potassium tetrachloroaurate(III) (KAuCl4) in No. 140 by PET-OMAD-S+D3(BJ) (machine-learned potential) → elastic constant C11 23.27 GPa, elastic constant C12 14.11 GPa, elastic constant C13 14.84 GPa, elastic constant C33 26.43 GPa, elastic constant C44 -0.04 GPa
LaScTa2O8 in I-4 by MACE-MPA-0 (machine-learned potential) → elastic constant C11 190.7 GPa, elastic constant C12 146.2 GPa, elastic constant C13 79.81 GPa, elastic constant C33 165.7 GPa, elastic constant C44 9.47 GPa
AgBa3N in P63/mmc by PET-OMAD-S (machine-learned potential) → elastic constant C11 43.96 GPa, elastic constant C12 19.76 GPa, elastic constant C13 6.71 GPa, elastic constant C33 54.21 GPa, elastic constant C44 -3.67 GPa, highest zone-centre vibration of the computed cell 412.0 cm⁻¹
Cs$_{3}$CuO in P6$_{3}$/mmc by SevenNet-l3i5 (machine-learned potential) → elastic constant C11 17.99 GPa, elastic constant C12 6.86 GPa, elastic constant C13 1.61 GPa, elastic constant C33 15.00 GPa, elastic constant C44 -3.43 GPa
bcc gold by PET-OMat-S (machine-learned potential) → elastic constant C11 139.2 GPa, elastic constant C12 140.6 GPa, elastic constant C44 44.52 GPa
TaMo$_{2}$SbN$_{2}$ in P4mm by DFT (PBEsol) (remark: doubtful: the cell is unstable against strain in DFT) → elastic constant C11 451.6 GPa, elastic constant C12 102.4 GPa, elastic constant C13 164.5 GPa, elastic constant C33 221.4 GPa, elastic constant C44 -123.0 GPa
RuFe$_{2}$Ni in P4/mmm by SevenNet-0 (machine-learned potential) → elastic constant C11 185.2 GPa, elastic constant C12 213.2 GPa, elastic constant C13 164.3 GPa, elastic constant C33 202.0 GPa, elastic constant C44 58.07 GPa
Ba$_{3}$C in P6$_{3}$/mcm by MACE-MPA-0 (machine-learned potential) → elastic constant C11 19.46 GPa, elastic constant C12 6.79 GPa, elastic constant C13 0.56 GPa, elastic constant C33 44.75 GPa, elastic constant C44 -0.58 GPa
In in Im-3m by PET-OMat-S (machine-learned potential) → elastic constant C11 43.30 GPa, elastic constant C12 35.21 GPa, elastic constant C44 -0.10 GPa
Ag$_{2}$NiSn in P4/nmm by PET-OMat-S (machine-learned potential) → elastic constant C11 131.4 GPa, elastic constant C12 58.32 GPa, elastic constant C13 87.70 GPa, elastic constant C33 79.66 GPa, elastic constant C44 32.86 GPa
cubic perovskite potassium bismuthate by DFT (PBEsol) (remark: doubtful) → elastic constant C11 258.0 GPa, Poisson's ratio (Hill average) 0.222, longitudinal speed of sound in a polycrystal 5.517 km/s
Zr$_{3}$CuAu$_{3}$Pb$_{2}$ in P-62m by SevenNet-l3i5 (machine-learned potential) (remark: doubtful: it relaxed to a cell whose proportions differ from the given one's by over 8%) → elastic constant C11 -98.82 GPa, elastic constant C12 286.9 GPa, elastic constant C13 90.30 GPa, elastic constant C33 110.9 GPa, elastic constant C44 23.37 GPa, highest zone-centre vibration of the computed cell 180.7 cm⁻¹